DFT results

* 4H-SiC (P63mc), N on C's site next to S on C's site, 4H polytype, charge +1, on the C site with 4 Si at 1.88 to 1.90 Å and the C site with 4 Si at 1.89 Å: r2SCAN (remark: such values missed their lab check) initial-state C 1s core-level shift (CLS) in binding energy vs. pristine bulk, mean over 2 atoms 2.6 Å from the defect centre 0.62 eV, initial-state C 1s core-level binding energy shift relative to the pristine crystal for an atom 2.8 Å from the defect center 0.35 eV, initial-state C 1s core-level shift (CLS) in binding energy vs. pristine bulk, mean over 2 atoms 4.0 Å from the defect centre 0.34 eV, initial-state C 1s core-level binding energy shift relative to the pristine crystal for an atom 4.1 Å from the defect center 0.60 eV, initial-state C 1s core-level binding energy shift relative to the pristine crystal for an atom 4.5 Å from the defect center 0.23 eV
* CH₃NCH₂(ads) on Ni₂Al₃(101̄1) with Al termination: detailed balance with unit sticking on RPBE//rev-vdW-DF2 (remark: the same calculation in rev-vdW-DF2 missed its lab check on binding energies) log10 of the rate constant for desorption in s⁻¹ at 200 °C -0.1, log10 of the rate constant for desorption in s⁻¹ at 300 °C 3.0, log10 of the rate constant for desorption in s⁻¹ at 400 °C 5.2
* quartz (SiO₂) (P3₂21), F–vacancy complex (F_{O}–V_{O}), net spin 1 μB at charge +2 and 0 μB at charge +1, in a metastable form at charge +2: r2SCAN (remark: one charge is never the lowest (negative U); the pair isn't bound at some charges; one charge would lose its carrier to a band; such values missed their lab check) effective phonon energy ħΩ in charge state +2, along the +2/+1 configuration coordinate 25 meV, lattice relaxation energy in charge state +1, starting from the relaxed structure of charge state +2 2.61 eV, Huang–Rhys S of the final charge state +1 after a vertical transition at the geometry of charge state +2 53, effective phonon energy ħΩ in charge state +1, along the +2/+1 configuration coordinate 45 meV, FWHM at 0 K of the luminescence from electron capture by a centre of charge +2 0.78 eV
* Y atom occupying an Mo site in amorphous Mo₂C, mean over sites: RPBE on r2SCAN geometries (remark: not checked against measurements; a learned potential made the glass; only 1 site gave a value; sites were chosen for an easy hop of the host's atom) binding energy of the solute–V_Mo pair at neighbouring sites (positive = bound) 0.88 eV, hopping barrier to a neighbouring vacant Mo site 0.53 eV, vacancy-hop activation energy relative to Mo self-diffusion (migration barrier difference minus binding energy) -0.96 eV
* amorphous In-Zn mixed oxide with a molar In-to-Zn ratio of 2:1, H atom (of a hydroxyl; nearest O at 0.974 and 1.84 Å; its O has Zn at 1.91 Å (which has 4 O), In at 2.29 Å (6 O)) at an O vacancy holding two H (charge +2; as one H on metal and a hydroxyl; the missing O was bonded to 4 In; nearest metals In at 2.1 Å, In at 2.3 Å, In at 2.3 Å, In at 2.7 Å and Zn at 3.7 Å): r2SCAN (remark: such values missed their lab check, which had only other elements; a learned potential made the glass) quadrupolar coupling C_Q(²H) 0.260 MHz, asymmetry parameter η of the electric field gradient tensor 0.08
* W₂C (P3̄1m), K diffusion via vacancies, on W's site, paired with a vacancy of W: r2SCAN (remark: this method missed its lab check) extrinsic diffusion activation energy (fixed vacancy concentration) 2.60 eV
* low-density a-InGaZnO₄ (ρ = 5.53 g/cm³), O atom (neighbours In at 2.05 Å (which has 5 O), In at 2.08 Å (5 O), In at 2.13 Å (6 O); 2.53 Å from the defect) at an O vacancy with one H 2.7 Å away (charge -1; as H on metal; the missing O was bonded to 1 Ga and 2 Zn; the metals nearest to the vacant site are Ga at 1.4 Å, Zn at 1.8 Å, Ga at 2.9 Å, Zn at 3.4 Å and Ga at 3.7 Å): HSE06 on r2SCAN geometries (remark: such values missed their lab check; a learned potential made the glass; metals trap two of the electrons, and in HSE06 such forms are almost never as stable as charge +1) oxygen-17 quadrupolar coupling C_Q 5.76 MHz, asymmetry parameter η of the electric field gradient tensor 0.30
* AlN, Ti–Y complex (Ti_{Al}–Y_{Al}), charge -1, spin 1, about Cs symmetry, nucleus: Al with 4 N at 1.84 to 1.90 Å, 3.15 Å from the atom with the most spin, mean of 2 alike: PBEsol on HSE06 geometries (remark: the isotropic part lacks core polarization) ²⁷Al isotropic hyperfine coupling constant 4.92 MHz, ²⁷Al anisotropic hyperfine constant b (A∥ = a + 2b) 0.50 MHz
* amorphous Si3N4 with 4.3 NH2 and 4.3 NH per nm², band of the bend of NH bonded to two Si (mixed with the antisymmetric Si-N stretch of NH bonded to two Si; the higher in wavenumber of 2 such; one mode per cell) at the reacting site before the step N-H* + Hf(NMe2)4 → N-Hf(NMe2)3* + HNMe2, 1.2 nm² cell: r2SCAN+rVV10 (remark: such values missed their lab check in r2SCAN+rVV10; one small patch, and a learned potential made the glass) harmonic wavenumber 1122 1/cm, harmonic wavenumber after deuteration (H → D) 991 1/cm
* aqueous Mo–N bond cleavage by HF and H₃O⁺ in the MoO₂(OH)-NHMoO₂OH cluster model of an oxidized molybdenum nitride surface, 3 further explicit waters, etchant at 1 mol/L, its parts already together, a path on which the metal first binds the new group: r2SCAN-D4/SMD//B3LYP-D4 (remark: this method missed its lab check; the change with temperature is unreliable; the metal has fewer neighbors than in many solids, so may react far more easily than its film; the metal may hold too few waters; ωB97M-V's barriers on metals are below measured ones; forms with a further bridge, which can be much lower, were left out) log10 k (Eyring, per bond, k in s⁻¹, 80 °C, 1 M preassociated etchant) 8.8
* c-BN, B on the N site (B_{N}), charge 0, spin 1, about Cs symmetry, nucleus: B with 3 N at 1.53 to 1.57 Å and 1 B at 1.66 Å, 1.66 Å from the atom with the most spin: r2SCAN on HSE06 geometries (remark: the ground state is unsure; in a test radical the isotropic part was over 25% off the all-electron value) isotropic ¹¹B hyperfine coupling constant 27.2 MHz, b(¹¹B) (A∥ = a + 2b) 8.37 MHz
* monoclinic HfO₂ (P2₁/c), Zr–N complex (Zr_{Hf}–Nᵢ), charge +2, spin 1/2, about C1 symmetry, nucleus: N with 2 O at 1.35 to 1.36 Å, 1 Zr at 2.40 Å and 3 Hf at 2.59 to 2.93 Å, part of the defect and with the most spin: r2SCAN on HSE06 geometries quadrupolar coupling constant CQ for nitrogen-14 5.17 MHz, net unpaired spin inside the atomic Voronoi polyhedron 0.660 electrons